According to r2SCAN meta-GGA, an extra Mo atom in amorphous SiOCN with 11% H (charge 0, mean over cells) (remark: the glass is a bond-switching model; an electronic state is unsure) has a Bader charge of Mo (at the transition state of migration) of 1.10 e, a net spin moment (at the transition state of migration) of 4 μB, a distance from Mo to its nearest atom (at the transition state of migration) of 1.72 Å and a strain energy of the glass (at the transition state of migration) of 6.50 eV.